DFT results

According to DD-RSH-CAM, interstitial Ta (Ta_i) in sinoite (disilicon dinitride oxide) (remark: a lower state may be missing; spin-orbit coupling matters here, and is left out; less sure for a partly filled d or f shell; a charge may not be stable; an unsure finite-size correction; the carriers may be the host's own; the host's gap may be too wide; this method missed its lab check) has a charge-state transition level (3-/5-) referenced to the VBM of 8.10 eV and a charge-state transition level (3-/5-) under the CBM of 0.01 eV.

At the HSE level, substitutional Ru (Ru_Ge) in diamond-cubic germanium [Fd-3m] (charge-state-specific ground-state geometry) (remark: one charge would lose its carrier to a band) shows a charge-state transition level (0/-) referenced to the VBM of 0.76 eV, a linear pressure coefficient of ε(0/-1) − E_VBM of 11 meV/GPa and a pressure coefficient of EC − ε(0/-1) of 40 meV/GPa.

At the HSE level, C on O's site next to N on O's site in beta-Ga2O3 [C2/m] (in its lowest form at each charge) (remark: not checked against measurements) shows a charge-state transition level (3+/+) referenced to the VBM of 2.42 eV, a linear pressure coefficient of ε(+3/+1) − E_VBM of -12 meV/GPa and a pressure coefficient of EC − ε(+3/+1) of 59 meV/GPa.

According to DD-RSH-CAM, F on O's site in tetragonal PbTiO3 [P4mm] (on the 1b site with 1 Ti neighbours at a mean 1.76 Å) (remark: this method missed its lab check) has a charge-state transition level (+/0) referenced to the VBM of 2.33 eV and a charge-state transition level (+/0) under the CBM of 1.55 eV.

According to G0W0 from r²SCAN + r²SCAN relaxation energies, Ce on C's site in C [Fd-3m] (remark: not converged with the cell's size; less sure for a partly filled d or f shell; the host's gap may be too narrow; a doubtful quasiparticle; not checked against measurements) has a charge-state transition level (+/0) referenced to the VBM of 1.79 eV.

At the HSE level, a substitutional F impurity at the O site next to an Al monovacancy (F_O–V_Al) in alpha-alumina (charge-state-specific ground-state geometry) (remark: not checked against measurements) shows a charge-state transition level (0/-) referenced to the VBM of 1.55 eV, a linear pressure coefficient of ε(0/-1) − E_VBM of 0 meV/GPa and a pressure coefficient of EC − ε(0/-1) of 52 meV/GPa.

According to r²SCAN, interstitial H in HfO2 [Pca21] (net spin 0 μB at charge +1 and 1 μB at charge 0) (remark: one charge is never the lowest (negative U); this method missed its lab check) has a charge-state transition level (+/0) referenced to the VBM of 4.60 eV and a charge-state transition level (+/0) under the CBM of 0.34 eV.

At the r²SCAN+rVV10 with HSE06 band edges level, a substitutional C impurity at the Mo site (C_Mo) in rhombohedral molybdenum disulfide shows a charge-state transition level (0/-) referenced to the VBM of 0.56 eV, a charge-state transition level (0/-) under the CBM of 0.87 eV, a charge-state transition level (-/2-) referenced to the VBM of 1.09 eV and a charge-state transition level (-/2-) under the CBM of 0.34 eV.